Calculations on cubic Al3InSe4 (Pm-3m) with AM05 yield a formation energy of -0.35 eV per atom.

With r2SCAN-L, we obtain for tetragonal CaRu2GeAs (I4mm) a formation energy of -0.60 eV per atom.

Calculations on rhombohedral As2S2Te (R3m) with rVV10 yield a formation energy of -0.14 eV per atom.

With SCAN+rVV10, we obtain for rhombohedral MgVI4 (R-3m) (remark: doubtful: it includes the strain energy of another functional's geometry) a formation energy of -1.25 eV per atom.

With PET-OMAD-S (machine-learned potential), we obtain for orthorhombic RuRhPtAl3 (Amm2) a formation energy of -0.97 eV per atom.

With DFT-HSE06, we obtain for rhombohedral MoV2C2 (R-3m) a formation energy of -0.38 eV per atom.

Calculations on tetragonal NaLi3S2 (P-4m2) with DFT-PBEsol yield a formation energy of -1.24 eV per atom.

Calculations on tetragonal Hf2GaAs3 (P-4m2) with BEEF-vdW yield a formation energy of -0.66 eV per atom.

Calculations on monoclinic HgZn3Se2Te2 (Cm) with MS0 (remark: doubtful: it includes the strain energy of another functional's geometry) yield a formation energy of -0.44 eV per atom.

With MACE-MPA-0 (machine-learned potential), we obtain for trigonal Cr2WNi9 (P-3m1) a formation energy of 0.00 eV per atom.

Calculations on Tl2Ga2SSe3 (R3m) with optB86b-vdW (remark: doubtful: it includes the strain energy of another functional's geometry) yield a formation energy of -0.32 eV per atom.

With DFT (LDA), we obtain for tetragonal LuInN2 (I4_1/amd) a formation energy of -1.05 eV per atom.

Calculations on monoclinic SrZn4S5 (C2/m) with DFT-PBEsol yield a formation energy of -0.84 eV per atom.

Calculations on SrPbHgO2ICl (Cm) with MACE-MPA-0 (machine-learned potential) yield a formation energy of -1.54 eV per atom.

With DFT-HSE06, we obtain for tetragonal KAg2PS4 (I-42m) a formation energy of -0.58 eV per atom.

Calculations on orthorhombic SrZnO2 (Pnma) with DFT (LDA) (remark: doubtful: this method may have relaxed the cell to another structure than the given one) yield a formation energy of -2.64 eV per atom.

With DFT-PBEsol, we obtain for Ti2SiC MAX phase a formation energy of -0.90 eV per atom.

With SG4, we obtain for tetragonal Zr8AgAuGa2 (P422) a formation energy of -0.35 eV per atom.

Calculations on B2 CaO with DFT-PBEsol yield a formation energy of -2.58 eV per atom. In the lab, CaO (NaCl type, Fm-3m) shows a formation enthalpy of -635.5 kJ/mol.

Calculations on Sr2CaNi3Si6 (C2/m) with DFT-r2SCAN yield a formation energy of -0.58 eV per atom.

With MS2, we obtain for tetragonal Na2CuPS4 (I-4) (remark: doubtful: it includes the strain energy of another functional's geometry) a formation energy of -0.72 eV per atom.

Calculations on orthorhombic Ti4Ru3Cu (Pmmm) with optB88-vdW (remark: doubtful: it includes the strain energy of another functional's geometry) yield a formation energy of -0.59 eV per atom.

Calculations on tetragonal Mo2RhCu (P4/mmm) with DFT-PBEsol yield a formation energy of 0.07 eV per atom.

Calculations on orthorhombic B5N4P (Imm2) with r2SCAN-L (remark: doubtful: it includes the strain energy of another functional's geometry) yield a formation energy of -0.76 eV per atom.

With r2SCAN+D3(BJ)-ATM, we obtain for LaAgZnGa2 (I-4m2) a formation energy of -0.53 eV per atom.

Calculations on Sc6TaO12 (R-3) with optB88-vdW (remark: doubtful: it includes the strain energy of another functional's geometry) yield a formation energy of -3.64 eV per atom.

Calculations on rhombohedral Ga3Al2P4Bi (R3m) with DFT-r2SCAN yield a formation energy of -0.43 eV per atom.

Calculations on tetragonal TaGeSb (P4/nmm) with DFT-r2SCAN yield a formation energy of -0.20 eV per atom.

Calculations on Sc2SiGeO7 (Cm) with optB86b-vdW (remark: doubtful: it includes the strain energy of another functional's geometry) yield a formation energy of -3.05 eV per atom.

Calculations on orthorhombic CoNi5 (Cmmm) with DFT-HSE06 yield a formation energy of -0.13 eV per atom.

Calculations on Zr4Pt3NiGe4 (R3m) with AM05 (remark: doubtful: it includes the strain energy of another functional's geometry) yield a formation energy of -0.95 eV per atom.

With MACE-MPA-0 (machine-learned potential), we obtain for CdZnTe2 (R3m) a formation energy of -0.48 eV per atom.